Q: What does RPBE//r2SCAN+rVV10 give for the etch step (*O)SiF3 + COF2(g) → *OCOF + SiF4(g) (COF2 breaking the last Si-O back bond; once the site has reacted with 2 HF) on a-SiO2 surface with OH coverage of 4.1 nm⁻² (scission of the 1.60 Å bond at the Si with starting bonds Si-F 1.56, 1.57, 1.57 Å and Si-O 1.60 Å, in-plane cell area 1.45 nm²) (remark: not checked against measurements; a better way to the gas may need less; one patch of a glass that a learned potential made; one site of one small amorphous model; the surface is metastable, as it has a lower form)?
A: The desorption energy of the gas-phase product is -0.12 eV.